Simulation summary

We ran r2SCAN with semicore states on an O atom (bonded to 1 In, 1 Ga and 1 Zn at 1.82 to 2.26 Å) in amorphous phase of In-Ga-Zn-O with 1:1:2 cation stoichiometry (pristine structure from quench run 7) (remark: such values missed their lab check; a learned potential made the glass) and found that its ¹⁷O NMR quadrupolar coupling parameter C_Q is 5.51 MHz. When an O atom (bonded to 2 In and 2 Zn at 1.95 to 2.31 Å) in amorphous oxide of In and Zn in the atomic ratio 1:2 (pristine structure from quench run 3) is calculated with LAK on r2SCAN geometries (remark: such values missed their lab check; a learned potential made the glass), the ¹⁷O NMR quadrupolar coupling parameter C_Q is 2.40 MHz. When an O atom (bonded to 3 In; 3.53 Å from the defect) at interstitial H (charge +1; as a hydroxyl; nearest metals Zn at 2.5 Å, In at 2.6 Å, In at 2.7 Å, In at 2.9 Å and In at 3.1 Å) in amorphous oxide of In and Zn in the atomic ratio 5:1 is calculated with LAK on r2SCAN geometries (remark: such values missed their lab check; a learned potential made the glass), the ¹⁷O NMR quadrupolar coupling parameter C_Q is 2.92 MHz. We ran HSE06 on r2SCAN geometries on an O atom (bonded to 3 In and 1 Ga; 2.88 Å from the defect) at interstitial H (charge -1; as H on metal; nearest metals Zn at 1.6 Å, In at 1.9 Å, Ga at 2.8 Å, In at 2.9 Å and Ga at 3.0 Å) in amorphous phase of In-Ga-Zn-O with 4:1:1 cation stoichiometry (remark: such values missed their lab check; a learned potential made the glass; usually not the lowest form at this charge; includes a lasting rearrangement of the glass) and found that its ¹⁷O NMR quadrupolar coupling parameter C_Q is 3.70 MHz. When an O atom (bonded to 1 In, 1 Ga and 1 Zn; 2.18 Å from the defect) at interstitial H (charge +1; as a hydroxyl; nearest metals Zn at 2.5 Å, In at 2.7 Å, Zn at 2.7 Å, In at 2.8 Å and Ga at 3.1 Å) in amorphous In-Ga-Zn oxide (In:Ga:Zn = 2:3:1) is calculated with LAK on r2SCAN geometries (remark: such values missed their lab check; a learned potential made the glass; includes a lasting rearrangement of the glass), the ¹⁷O NMR quadrupolar coupling parameter C_Q is 5.10 MHz. We ran LAK on r2SCAN geometries on an O atom (bonded to 3 Ga at 1.85 to 1.90 Å) (the lower in coupling of 2 such) in amorphous oxide of Ga and Zn in the atomic ratio 5:1 (pristine structure from quench run 3) (remark: such values missed their lab check; a learned potential made the glass) and found that its ¹⁷O NMR quadrupolar coupling parameter C_Q is 4.71 MHz. We ran DFT (r2SCAN) on an O atom (bonded to 1 Ga and 3 Zn; 2.98 Å from the defect) at an O vacancy (charge 0; the missing O was bonded to 4 Zn; nearest metals Zn at 1.6 Å, Zn at 1.7 Å, Zn at 1.9 Å, Zn at 2.4 Å and Zn at 3.1 Å) in amorphous oxide of Ga and Zn in the atomic ratio 1:5 (remark: such values missed their lab check; a learned potential made the glass; the sign means little, as η is near 1) and found that its ¹⁷O NMR quadrupolar coupling parameter C_Q is 2.91 MHz and its EFG asymmetry parameter η is 0.90. When an O atom (bonded to 4 Zn; 3.94 Å from the defect) at an O vacancy holding one H (charge +1; as H on metal; the missing O was bonded to 1 Ga and 3 Zn; nearest metals Ga at 1.8 Å, Zn at 2.3 Å, Zn at 2.4 Å, Zn at 2.5 Å and Zn at 3.6 Å) in amorphous oxide of Ga and Zn in the atomic ratio 1:2 is calculated with LAK on r2SCAN geometries (remark: such values missed their lab check; a learned potential made the glass), the ¹⁷O NMR quadrupolar coupling parameter C_Q is -1.68 MHz. We ran LAK on r2SCAN geometries on an O atom (of a hydroxyl; neighbours Zn at 1.92 Å (which has 4 O), In at 2.46 Å (4 O), In at 2.59 Å (6 O); H at 0.992 Å; 0.99 Å from the defect) at interstitial H (charge -1; as a hydroxyl; nearest metals Zn at 2.5 Å, In at 2.8 Å, In at 3.0 Å, In at 3.1 Å and Zn at 3.2 Å) in amorphous phase of In-Ga-Zn-O with 2:1:2 cation stoichiometry (remark: such values missed their lab check; a learned potential made the glass; metals trap two of the electrons, and in HSE06 such forms are almost never as stable as charge +1) and found that its ¹⁷O NMR quadrupolar coupling parameter C_Q is -4.57 MHz and its EFG asymmetry parameter η is 0.78. When an O atom (bonded to 2 In and 1 Ga at 1.82 to 2.16 Å) in amorphous phase of In-Ga-Zn-O with 3:2:1 cation stoichiometry (pristine structure from quench run 6) is calculated with LAK on r2SCAN geometries (remark: such values missed their lab check; a learned potential made the glass), the ¹⁷O NMR quadrupolar coupling parameter C_Q is 4.41 MHz. We ran HSE06 on r2SCAN geometries on an O atom (bonded to 1 In and 3 Zn; 3.80 Å from the defect) at an O vacancy (charge 0; the missing O was bonded to 3 In and 1 Zn; nearest metals In at 1.8 Å, In at 2.0 Å, Zn at 2.5 Å, In at 2.7 Å and In at 3.5 Å) in amorphous oxide of In and Zn in the atomic ratio 1:3 (remark: such values missed their lab check; a learned potential made the glass; it may ionize in a larger cell) and found that its ¹⁷O NMR quadrupolar coupling parameter C_Q is 3.82 MHz. When an O atom (bonded to 3 In and 1 Zn; 3.80 Å from the defect) at an O vacancy (charge 0; the missing O was bonded to 2 In and 2 Zn; nearest metals In at 1.6 Å, Zn at 1.8 Å, In at 2.3 Å, Zn at 2.5 Å and Zn at 3.4 Å) in amorphous In-Ga-Zn oxide (In:Ga:Zn = 2:1:3) is calculated with DFT (r2SCAN) (remark: such values missed their lab check; a learned potential made the glass), the ¹⁷O NMR quadrupolar coupling parameter C_Q is 2.21 MHz and the EFG asymmetry parameter η is 0.30. We ran LAK on r2SCAN geometries on an O atom (bonded to 1 In and 2 Ga at 1.80 to 2.34 Å) in amorphous oxide of In and Ga in the atomic ratio 1:5 (pristine structure from quench run 3) (remark: such values missed their lab check; a learned potential made the glass) and found that its ¹⁷O NMR quadrupolar coupling parameter C_Q is 5.76 MHz. We ran HSE06 on r2SCAN geometries on an O atom (bonded to 3 In and 1 Zn; 2.65 Å from the defect) at an O vacancy holding one H (charge -1; as H on metal; the missing O was bonded to 3 In and 1 Ga; nearest metals In at 2.2 Å, In at 2.6 Å, Ga at 2.7 Å, In at 2.8 Å and In at 3.3 Å) in amorphous phase of In-Ga-Zn-O with 5:1:6 cation stoichiometry (remark: such values missed their lab check; a learned potential made the glass; it may ionize in a larger cell; metals trap two of the electrons, and in HSE06 such forms are almost never as stable as charge +1) and found that its ¹⁷O NMR quadrupolar coupling parameter C_Q is 1.20 MHz. When an O atom (bonded to 2 In and 2 Zn; 3.65 Å from the defect) at an O vacancy holding two H (charge +2; as one H on metal and a hydroxyl; the missing O was bonded to 2 In and 2 Zn; nearest metals In at 1.9 Å, Zn at 2.1 Å, Zn at 2.2 Å, In at 2.6 Å and Zn at 3.7 Å) in amorphous phase of In-Ga-Zn-O with 5:1:3 cation stoichiometry is calculated with LAK on r2SCAN geometries (remark: such values missed their lab check; a learned potential made the glass), the ¹⁷O NMR quadrupolar coupling parameter C_Q is 2.23 MHz. When an O atom (bonded to 4 Zn; 3.34 Å from the defect) at an O vacancy (charge 0; the missing O was bonded to 2 In and 2 Zn; nearest metals In at 1.7 Å, Zn at 1.9 Å, Zn at 2.1 Å, In at 2.9 Å and Zn at 3.2 Å) in amorphous oxide of In and Zn in the atomic ratio 1:5 is calculated with DFT (r2SCAN) (remark: such values missed their lab check; a learned potential made the glass; it may ionize in a larger cell), the ¹⁷O NMR quadrupolar coupling parameter C_Q is -2.07 MHz and the EFG asymmetry parameter η is 0.53. We ran DFT (r2SCAN) on an O atom (bonded to 3 In and 1 Zn; 2.82 Å from the defect) at an O vacancy with one H 2.7 Å away (charge -1; as H on metal; the missing O was bonded to 4 In; the metals nearest to the vacant site are In at 1.9 Å, In at 2.3 Å, In at 2.6 Å, In at 2.7 Å and In at 2.8 Å) in amorphous phase of In-Ga-Zn-O with 3:1:1 cation stoichiometry (remark: such values missed their lab check; a learned potential made the glass; it may ionize in a larger cell; metals trap two of the electrons, and in HSE06 such forms are almost never as stable as charge +1) and found that its ¹⁷O NMR quadrupolar coupling parameter C_Q is -1.30 MHz and its EFG asymmetry parameter η is 0.48. When an O atom (bonded to 3 In and 1 Ga; 3.46 Å from the defect) at an O vacancy holding two H (charge +2; as one H on metal and a hydroxyl; the missing O was bonded to 3 In and 1 Ga; nearest metals Ga at 2.0 Å, In at 2.1 Å, In at 2.2 Å, In at 2.4 Å and In at 3.6 Å) in amorphous oxide of In and Ga in the atomic ratio 3:1 is calculated with DFT (r2SCAN) (remark: such values missed their lab check; a learned potential made the glass), the ¹⁷O NMR quadrupolar coupling parameter C_Q is 2.66 MHz and the EFG asymmetry parameter η is 0.44. When an O atom (bonded to 2 In and 1 Ga; 2.93 Å from the defect) at an O vacancy with one H 2.7 Å away (charge -1; as H on metal; the missing O was bonded to 2 In and 1 Zn; the metals nearest to the vacant site are Zn at 1.7 Å, In at 1.7 Å, In at 2.3 Å, Zn at 3.2 Å and In at 3.3 Å) in amorphous InGaZnO4 of low density (5.53 g/cm³) is calculated with HSE06 on r2SCAN geometries (remark: such values missed their lab check; a learned potential made the glass; metals trap two of the electrons, and in HSE06 such forms are almost never as stable as charge +1), the ¹⁷O NMR quadrupolar coupling parameter C_Q is 4.39 MHz. When an O atom (bonded to 1 In, 1 Ga and 1 Zn; 3.98 Å from the defect) at an O vacancy (charge +2; the missing O was bonded to 3 In and 1 Zn; nearest metals In at 2.0 Å, Zn at 2.2 Å, In at 2.2 Å, In at 2.9 Å and Zn at 3.1 Å) in amorphous phase of In-Ga-Zn-O with 10:1:1 cation stoichiometry is calculated with LAK on r2SCAN geometries (remark: such values missed their lab check; a learned potential made the glass; includes a lasting rearrangement of the glass), the ¹⁷O NMR quadrupolar coupling parameter C_Q is 4.38 MHz. When an O atom (bonded to 3 Ga at 1.80 to 1.95 Å) in Ga2O3 in the amorphous state (pristine structure from quench run 7) is calculated with LAK on r2SCAN geometries (remark: such values missed their lab check; a learned potential made the glass; the sign means little, as η is near 1), the ¹⁷O NMR quadrupolar coupling parameter C_Q is 4.51 MHz. When an O atom (bonded to 1 Ga and 2 Zn; 3.60 Å from the defect) at an O vacancy (charge +2; the missing O was bonded to 2 Ga and 1 Zn; nearest metals Ga at 3.0 Å, Zn at 3.0 Å, Ga at 3.0 Å, Ga at 3.0 Å and Ga at 3.7 Å) in amorphous Ga-Zn oxide (Ga:Zn = 1:1) is calculated with HSE06 on r2SCAN geometries (remark: such values missed their lab check; a learned potential made the glass; includes a lasting rearrangement of the glass), the ¹⁷O NMR quadrupolar coupling parameter C_Q is -5.40 MHz. When an O atom (bonded to 1 In, 1 Ga and 1 Zn at 1.81 to 2.13 Å) in amorphous phase of In-Ga-Zn-O with 1:3:6 cation stoichiometry (pristine structure from quench run 5) is calculated with r2SCAN with semicore states (remark: such values missed their lab check; a learned potential made the glass; the sign means little, as η is near 1), the ¹⁷O NMR quadrupolar coupling parameter C_Q is -3.83 MHz. We ran LAK on r2SCAN geometries on an O atom (bonded to 2 In and 1 Zn; 1.74 Å from the defect) at interstitial H (charge +1; as a hydroxyl; nearest metals Zn at 2.3 Å, In at 2.6 Å, In at 2.7 Å, In at 2.8 Å and In at 3.0 Å) in amorphous oxide of In and Zn in the atomic ratio 2:1 (remark: such values missed their lab check; a learned potential made the glass) and found that its ¹⁷O NMR quadrupolar coupling parameter C_Q is 4.16 MHz. We ran LAK on r2SCAN geometries on an O atom (bonded to 2 In and 1 Ga; 2.85 Å from the defect) at an O vacancy (charge +2; the missing O was bonded to 2 In and 1 Ga; nearest metals Ga at 2.0 Å, In at 2.3 Å, In at 2.5 Å, Ga at 2.7 Å and In at 3.0 Å) in amorphous oxide of In and Ga in the atomic ratio 2:1 (remark: such values missed their lab check; a learned potential made the glass) and found that its ¹⁷O NMR quadrupolar coupling parameter C_Q is 4.75 MHz. When an O atom (bonded to 2 Ga and 1 Zn; 3.01 Å from the defect) at interstitial H (charge -1; as a hydroxyl; nearest metals Ga at 2.4 Å, Zn at 2.5 Å, Ga at 2.8 Å, In at 2.8 Å and Zn at 3.0 Å) in amorphous phase of In-Ga-Zn-O with 1:4:1 cation stoichiometry is calculated with HSE06 on r2SCAN geometries (remark: such values missed their lab check; a learned potential made the glass; metals trap two of the electrons, and in HSE06 such forms are almost never as stable as charge +1), the ¹⁷O NMR quadrupolar coupling parameter C_Q is 4.86 MHz. When an O atom (bonded to 3 Ga; 2.47 Å from the defect) at an O vacancy holding one H (charge +1; as H on metal; the missing O was bonded to 3 Ga; nearest metals Ga at 1.6 Å, Ga at 2.2 Å, Ga at 2.7 Å, Zn at 3.2 Å and Ga at 3.5 Å) in amorphous oxide of Ga and Zn in the atomic ratio 2:1 is calculated with HSE06 on r2SCAN geometries (remark: such values missed their lab check; a learned potential made the glass), the ¹⁷O NMR quadrupolar coupling parameter C_Q is 5.47 MHz. When an O atom (bonded to 4 In; 3.89 Å from the defect) at interstitial H (charge +1; as a hydroxyl; nearest metals In at 2.6 Å, In at 2.6 Å, In at 2.6 Å, In at 2.7 Å and In at 2.8 Å) in In2O3 in the amorphous state is calculated with HSE06 on r2SCAN geometries (remark: such values missed their lab check; a learned potential made the glass), the ¹⁷O NMR quadrupolar coupling parameter C_Q is 2.17 MHz.